AgLi5O2S (P4/mmm), +0.75% uniaxial strain along [100] by PBEsol => volume 13.0 Å³ per atom
CdZn3O4 (P-43m) by PBEsol => lowest optical phonon at the zone centre (negative if imaginary) 95.50 cm⁻¹
Mg3O8Pb5 (Imm2) by SevenNet-0 (machine-learned potential) (remark: doubtful: it relaxed to a cell whose proportions differ from the given one's by over 8%; without LO-TO splitting) => top optical phonon 556 cm⁻¹
Ni7Sn4 (P-6m2) by PET-OMat-S (machine-learned potential) => volume 14.8 Å³ per atom
NaNiO2 (P-1), on the lattice of NaMnO2 by PBE+U => computed band gap 0.66 eV
Sn2Sr (P4332) by PBE => density of states within about 0.4 eV of the Fermi level 0.268 states/eV per atom
C3W2Zr2 (R3m), -0.5% biaxial strain in the (0001) plane by WC => density of states within about 0.2 eV of the Fermi level 0.430 states/eV per atom
GeHf2O8Si (I-4) by SevenNet-l3i5+D3(BJ) (machine-learned potential) => elastic constant C44 77.82 GPa, Poisson's ratio (Hill average) 0.325, longitudinal speed of sound in a polycrystal 6.684 km/s, transverse speed of sound in a polycrystal 3.404 km/s, elastic Debye temperature 526.0 K
CdPb4SnTe6 (P-3m1) by PBEsol => computed smallest direct gap 0.599 eV
CuNiRu2 (R3m), on the lattice of Co2NiCu by WC => density of states within about 0.2 eV of the Fermi level 0.957 states/eV per atom, mean Fermi velocity 3.722 10⁵ m/s
ordered W0.5Mo0.5S2, two-dimensional structure, +1% uniaxial strain in its plane, at right angles to a shortest lattice vector by GFN1-xTB (tight binding) => mean electron mass 0.48 electron masses
Cd2PbS3 (Cc), -3.6% uniaxial strain along [010], other dimensions held by RPBE (remark: doubtful) => hole mass (harmonic mean over directions) 0.997 m_e
ordered Ge0.5Sn0.5Cl2 (C2/m) by rev-vdW-DF2 => mean electron mass 0.56 electron masses
GeSSe, two-dimensional structure by HSE06 (remark: doubtful) => ionization potential 6.39 eV
Cd2O6SiSn (R3), on the lattice of Mg2SnSiO6 by r2SCAN+D3(BJ) => mean electron mass 0.31 electron masses
ordered In0.25Ga0.75Sb (R3m), on the lattice of InAl3Sb4 by PBE => computed band gap 0.00 eV [experiment: unstrained In0.25Ga0.75Sb (alloy, F-43m): band gap 0.5 eV (polycrystal, 300 K, electrical and optical)]
ordered GaSe0.5S0.5, two-dimensional structure by HSE06 => computed band gap 2.96 eV
ordered In0.5Ga0.5N (P-4m2) by LDA => bulk modulus 170 GPa
InS (R3m) by PBE+D3(BJ) => lowest optical phonon at the zone centre (negative if imaginary) 45.71 cm⁻¹
EuH2 (Pnma), -0.75% biaxial strain in the (001) plane by PBEsol => largest spin moment on one atom 6.579 μB, energy relative to the unstrained cell 0.575 meV/atom, mean in-plane stress, positive in tension -0.754 GPa
Al2As3Ga4N3 (P3m1), -2% biaxial strain in the (0001) plane by r²SCAN => volume 15.9 Å³ per atom
Co3F8Li4O (Cm), +2% biaxial strain in the (100) plane, other dimensions held by PBEsol => net moment 0.56 μB per atom
PtGe (P63mc) by PBEsol => density 13.32 g/cm³, mean distance to the nearest neighbour 2.456 Å, lattice constant a 2.997 Å, lattice constant c 8.579 Å, mean distance from the Pt site to its 4 nearest neighbours 2.505 Å
N3Ta2W (P-6), -1.5% uniaxial strain along [0001] by PBE => mean transverse strain 0.422 %